First-principles data

wurtzite AlN in P6<sub>3</sub>mc, oxygen substituting for nitrogen, charge 0, spin 1/2, about Cs symmetry, nucleus: Al with 3 N at 1.88 to 1.94 Å and 1 O at 2.03 Å, with the most spin, mean of 2 alike
functional: PBEsol on HSE06 geometries
remark: this charge is never the stable one
²⁷Al quadrupolar coupling constant: 9.11 MHz
spin-up minus spin-down electron count in the atom's Voronoi cell: 0.160 electrons

alpha-Al2O3 in R-3c, interstitial O, charge -1, spin 1/2, about C2 symmetry, nucleus: Al with 6 O at 1.84 to 2.06 Å, 1.84 Å from the atom with the most spin, mean of 2 alike
functional: r2SCAN on HSE06 geometries
remark: this charge is never the stable one
²⁷Al quadrupolar coupling constant: -7.90 MHz
spin-up minus spin-down electron count in the atom's Voronoi cell: -0.005 electrons